First-principles data

## Cd₂Hg₃Te₅ (R3m)
HSE06 results
calculated band gap: 0.40 eV

## Zn₂Zr₃O₈ (C2/m)
HSE06 results
calculated band gap: 5.06 eV

## GaAl₃As₂Sb₂ (P3m1), +1.12% shear strain between [0001] and [11-20]
HSE06 results
calculated band gap: 0.42 eV

## PbHg₄S₃Se₂ (C2/m)
HSE06 results
calculated band gap: 0.00 eV